Crystal & Case & Theory & Result \\
\hline
[Pd(C2H4NO2)2] dissolved in water & square planar, singlet, ligand bound by 2 amine N and 2 carboxyl O; ligand, in any protonation state: glycinate & ωB97M-V/SMD//B3LYP-D4 with no outer waters & HOMO energy -9.787 eV; LUMO energy (may be a diffuse state) 0.402 eV; solvation free energy (continuum model) -151.7 kJ/mol; total dipole μ_tot 0.00 D \\
[Cu(H2P2O7)(H2O)2]- in aqueous media & distorted T-shaped, singlet, ligand bound by 1 phosphoryl O, protonated at phosphoryl O ×2; ligand, in any protonation state: pyrophosphate & ωB97M-V/SMD//B3LYP-D4 with no outer waters & HOMO energy -8.569 eV; LUMO energy (may be a diffuse state) 0.580 eV; solvation free energy (continuum model) -346.8 kJ/mol; magnitude of the dipole moment with the center of mass as origin 13.48 D \\
aqueous [Sb(C2H3O2)2(OH)(H2O)] & seesaw, singlet, ligand bound by 2 carboxyl O; ligand, in any protonation state: acetate & ωB97M-V/SMD//B3LYP-D4 with no outer waters & HOMO energy -9.901 eV; LUMO energy (may be a diffuse state) 0.624 eV; solvation free energy (continuum model) -95.4 kJ/mol; total dipole μ_tot 4.14 D \\
[V(C2H5NO2)(OH)(H2O)4]²⁺ dissolved in water & octahedral, triplet, ligand bound by 1 carboxyl O, protonated at amine N; ligand, in any protonation state: glycinate & ωB97M-V/SMD//B3LYP-D4 with no outer waters & HOMO energy -9.703 eV; LUMO energy (may be a diffuse state) -0.118 eV; solvation free energy (continuum model) -891.1 kJ/mol; magnitude of the dipole moment with the center of mass as origin 15.86 D \\
[SbF4(OH)]²⁻(aq) & distorted square-based pyramidal, singlet spin state & ωB97M-V/SMD//B3LYP-D4 with no outer waters & HOMO energy -8.719 eV; LUMO energy (may be a diffuse state) 1.223 eV; solvation free energy (continuum model) -862.3 kJ/mol; magnitude of the dipole moment with the center of mass as origin 3.94 D \\
aqueous [Ti(C4H3O5)(OH)3]²⁻ & distorted octahedral, singlet, ligand bound by 1 alcohol O and 2 carboxyl O; ligand, in any protonation state: L-malate & ωB97M-V/SMD//B3LYP-D4 with no outer waters & HOMO energy -9.321 eV; LUMO energy (may be a diffuse state) 0.876 eV; solvation free energy (continuum model) -799.6 kJ/mol; magnitude of the dipole moment with the center of mass as origin 6.14 D \\